{"compound": "outward diffusion of S at the ferromagnetic Ni(100) surface", "system": "1.8 S atoms/nm², from its most stable site 2.15 to 4.3 Å deep to that on the surface", "method": "rev-vdW-DF2", "remark": "not checked against measurements; a host atom moved far off its site; rough, as the saddle is mainly a motion of other atoms; the saddle leads to a state with a displaced host atom", "ZPE correction to the activation energy [eV]": -0.02, "pre-exponential factor at 300 °C [s⁻¹]": 5.9e+12}